zirconium molybdenum oxide (ZrMoO₆) (space group Pmm2, #25)
functional: r2SCAN
density of electronic states g(E) within roughly 0.2 eV on either side of the Fermi level: 0.921 states/eV per atom

rhodium iridium oxide (RhIrO₄) (space group Cmmm, #65)
functional: PBEsol
density of electronic states g(E) within roughly 0.2 eV on either side of the Fermi level: 0.505 states/eV per atom
Hill shear modulus: 104.0 GPa
polycrystalline Young's modulus (Hill): 277.6 GPa

GaBNSb (space group P-6m2, #187)
functional: LDA
remark: doubtful
density of electronic states g(E) within roughly 0.2 eV on either side of the Fermi level: 0.012 states/eV per atom

WPtS4 (space group P-6m2), +2% biaxial strain in the (0001) plane, other dimensions held
functional: PBEsol
density of electronic states g(E) within roughly 0.2 eV on either side of the Fermi level: 0.478 states/eV per atom

intermetallic LiIn (space group Pm-3m, #221)
functional: PW91
density of electronic states g(E) within roughly 0.2 eV on either side of the Fermi level: 0.317 states/eV per atom
average Fermi velocity: 12.16 10⁵ m/s

GaAlNSb (space group R3m)
functional: PBEsol
remark: doubtful: the k-mesh, or the interpolation on it, may be too coarse
density of electronic states g(E) within roughly 0.2 eV on either side of the Fermi level: 0.228 states/eV per atom
average Fermi velocity: 9.658 10⁵ m/s

bismuth ruthenium iron oxide (Bi₂RuFeO₆) (space group R3, #146)
functional: WC
density of electronic states g(E) within roughly 0.2 eV on either side of the Fermi level: 0.610 states/eV per atom
spin polarization around the Fermi energy: 35.43 %
largest local spin magnetic moment μ_spin: 3.660 μB

SiIn (space group I-4m2, #119)
functional: LDA
density of electronic states g(E) within roughly 0.2 eV on either side of the Fermi level: 0.467 states/eV per atom
average Fermi velocity: 10.51 10⁵ m/s